[DFT (PBEsol)] SnGeSi4N8 (Pm), -3% biaxial strain in the (001) plane, other dimensions held (remark: doubtful): hole effective mass m_h* harmonically averaged over directions = 6.148 mₑ
[DFT (PBEsol)] Fe2TiC (Fm-3m) (remark: doubtful): D(E) averaged from about 0.2 eV below to about 0.2 eV above E_F = 0.082 states/eV per atom